rev-vdW-DF2 run on gold (Au), (311)-oriented film, film thickness ~9 Å finished: work function = 5.37 eV
RPBE+D3 run on cubic AgAl₃ in Pm-3m, no. 221, (111) surface, 9.4 Å thick finished: work function = 3.96 eV
PBE run on NbTa₂Ge₆, (001)-oriented film, t_film ≈ 14 Å, surface ∥ parent {0001}_hex finished: work function = 4.37 eV
PBE run on cubic AgMg₂Li in Fm-3m, no. 225, (110) surface, 4.7 Å thick finished: work function = 3.54 eV
PBE run on orthorhombic GaMn₂Si in Pmn2₁, no. 31, (100) surface, 5.8 Å thick finished: work function = 4.46 eV
WC run on monoclinic NiCoHfSi₂ in C2/m, no. 12, (010) surface, 5.5 Å thick finished: work function = 4.46 eV
r2SCAN run on SnMn₃, (0001)-oriented film, film thickness ~8 Å (remark: doubtful) finished: work function = 4.29 eV
WC run on hexagonal Mn₂SbBi in P-6m2, no. 187, (11-20) surface, 4.2 Å thick finished: work function = 4.37 eV
r2SCAN run on HfZr2N3 in Immm, (010) surface, 6.8 Å film finished: work function = 2.01 eV
PBE run on IrNiSi2 in Pmc21, (010) surface, 17.9 Å film finished: work function = 4.68 eV
PBEsol run on tetragonal CdMn₂Si in P4/mmm, no. 123, (110) surface, 7.7 Å thick finished: work function = 4.50 eV
r2SCAN run on orthorhombic CoFe₂ in Fmmm, no. 69, (010) surface, 9.9 Å thick finished: work function = 4.94 eV
vdW-DF2 run on orthorhombic WTiSi₄ in F222, no. 22, (110) surface, 6.1 Å thick finished: work function = 4.26 eV
r2SCAN run on tetragonal WGeSi in I4mm, no. 107, (100) surface, 9.8 Å thick finished: work function = 4.93 eV
LDA run on AlCu in P-6m2, (11-20) surface, 8.3 Å film finished: work function = 4.25 eV
PBEsol run on tin antimonide (SnSb), (001)-oriented film, film thickness ~9 Å finished: work function = 4.28 eV
PBE run on PtNiGe2 in P21/m, (010) surface, 7.2 Å film finished: work function = 4.73 eV
PBE run on Co2GaSn in P4/mmm, (110) surface, 8.6 Å film finished: work function = 4.51 eV
PBE run on HfVS4 in C2/m, sheet, 2 layers finished: work function = 5.86 eV
PBE run on tetragonal VTiO₄ in I-4m2, no. 119, (100) surface, 5.7 Å thick finished: work function = 4.81 eV
PBEsol run on L12 MgAg3 in Pm-3m, (111) surface, 7.1 Å film finished: work function = 4.32 eV
PW91 run on RuRh in R-3m, (11-20) surface, 8.0 Å film finished: work function = 4.41 eV
r2SCAN run on orthorhombic NiCoB₂ in Amm2, no. 38, (010) surface, 7.2 Å thick finished: work function = 5.04 eV
PW91 run on RuB2 in Pmmn, (100) surface, 7.1 Å film finished: work function = 4.95 eV
r2SCAN run on orthorhombic AlB₂N₂P in Imm2, no. 44, (100) surface, 6.4 Å thick finished: work function = 4.24 eV
RPBE run on hexagonal Ru₃Re in P6₃/mmc, no. 194, (0001) surface, 4.3 Å thick finished: work function = 4.51 eV
PBEsol run on MgAgSb in F-43m, (110) surface, 11.4 Å film finished: work function = 4.22 eV
PBEsol run on monoclinic CrPAs in C2/m, no. 12, (100) surface, 14.6 Å thick (remark: doubtful) finished: work function = 4.63 eV
LDA run on WMoTe4 in Pm, sheet, 2 layers (remark: doubtful) finished: work function = 4.58 eV
PBEsol run on cubic OsRb₂Br₆ in Fm-3m, no. 225, (111) surface, 17.9 Å thick finished: work function = 5.03 eV
PBE run on WN, (11-20) film, about 7 Å thick finished: work function = 4.52 eV
PBE run on NiFe, (001) film, about 9 Å thick ({110} on the underlying cubic axes), with Cu for the outermost Fe finished: work function = 4.53 eV